Calculated properties

GGA-PBE gives the tantalum nitride(10-10) surface (No. 194) (t_film = 10.0 Å) a density of states within about 0.2 eV of the Fermi level of 0.364 states/eV per atom. GGA-PBEsol gives the Sb_Si defect in beta-yttrium pyrosilicate (No. 12) (1/6 substitution) a net spin moment of the cell of 1 μB and a largest spin moment on one atom of 0.205 μB. PBE+D3(BJ) gives the V_Te⁰ defect (site 1 of 5) in BiSb₃STe₅ (No. 8) (30-site supercell, all Δμ = 0 relative to the elemental phases) a defect formation energy of 1.62 eV. GGA-PBEsol gives ordered K₀.₅Na₀.₅Pd₂O₃ (No. 160) a calculated band gap of 0.20 eV. GGA-PBEsol gives Cs2MnHF5 (I4mm) an energy of formation of -2.34 eV/atom. PET-OMat-S (machine-learned potential) predicts that the Te_P defect in MnP-type iron monophosphide (No. 62) (+4.5% biaxial strain in the (001) plane, 1/16 doping) has a substitution energy of 1.96 eV. r²SCAN gives the (010) surface plane of HgZn₅Te₆ (mercury zinc telluride) (No. 8) (t_film = 19.5 Å) a calculated smallest direct gap of 1.545 eV. GGA-PBEsol predicts that the Mo_W⁰ defect (next to 4 Mo and 4 W) in ordered W₀.₃₇₅Mo₀.₆₂₅ (No. 12) (supercell size: 32 atoms, chemical potential limit: Mo-rich) has a defect formation energy of -0.03 eV. GGA-PBE predicts that Ni₄PtIrCo₂Si₈ (No. 6) has a mean distance from Pt to its 10 nearest neighbours of 2.590 Å and a mean distance from Ir to its 10 nearest neighbours of 2.570 Å. r²SCAN gives a neutral Ru vacancy in RuRhAl2 (P4/mmm) (32-atom cell, from the pure elements) (remark: doubtful: it includes the strain energy of another functional's geometry) a defect formation energy of 1.93 eV. GGA-PBEsol gives the (001) surface of Ir3Pt (Pmmn) (10.9 Å film) a surface energy of 3.29 J/m2. HSE06@PBE predicts that the tetragonal rutile tin dioxide(110) surface (t_film = 16.8 Å) has an electron affinity of 6.50 eV. Measurements on SnO2 (P42/mnm) find an electron affinity of 4.3 eV. PBE+D3 predicts that the (10-10) surface plane of InAlO₃ (indium aluminum oxide) (No. 194) (t_film = 5.6 Å) has an electron affinity of 4.44 eV. r²SCAN predicts that the Oᵢ⁰ defect in Zn₃SeTe₂ (No. 156) (36-site supercell, all Δμ = 0 relative to the elemental phases) (remark: doubtful: it includes the strain energy of another functional's geometry) has a defect formation energy of -0.20 eV. PBE+D3(BJ) predicts that Zr substituting for Hf in 1T-HfSe2 (P-3m1) (1 in 9) has a substitution energy of -0.04 eV. rev-vdW-DF2 gives an ultrathin sheet of 2H-tungsten ditelluride (3 ML) an ionization energy of 4.81 eV. LDA predicts that the fcc scandium(111) surface (t_film = 5.4 Å) has a density of states within about 0.2 eV of the Fermi level of 2.388 states/eV per atom. optB86b-vdW predicts that the (110) surface plane of NbWC₂ (niobium tungsten carbide) (No. 123) (t_film = 8.8 Å) has a density of states within about 0.2 eV of the Fermi level of 0.538 states/eV per atom. r²SCAN predicts that Sc2YInO6 (R3) has a mean electron mass of 0.57 m_e. GGA-PBE predicts that khatyrkite (CuAl₂) has a lattice constant a of 6.053 Å, a lattice constant c of 4.884 Å, a density of 4.361 g/cm³, a mean distance to the nearest neighbour of 2.538 Å and a shortest distance between two atoms of 2.442 Å. Experimentally, CuAl2 (I4/mcm) has a = 6.066, c = 4.874 Å (θ (tetragonal)) and a density of 4.36 g/cm³ (θ). r²SCAN predicts that the WGeSi(001) surface (No. 63) (t_film = 4.6 Å) has a work function of 4.83 eV. LDA predicts that the Li₃Cl₂I(100) surface (No. 139) (t_film = 7.8 Å) has an electron affinity of 2.15 eV. HSE06@PBE gives the aluminum antimonide(110) surface (t_film = 19.8 Å) an electron affinity of 3.87 eV. Experiment gives it an electron affinity of 3.65 eV (single crystal, (110) face, photoelectric threshold minus gap). GGA-PBEsol predicts that PtAs (platinum arsenide) (No. 194) has a density of states within about 0.4 eV of the Fermi level of 0.486 states/eV per atom.